{"compound": "CuSi2P3", "space_group": "Cc", "system": "(010) surface, slab: large", "method": "the study of adsorption in HSE06 (starting from r²SCAN's structures)", "remark": "at this coverage", "adsorption energy of H by HSE06 [eV]": -0.28}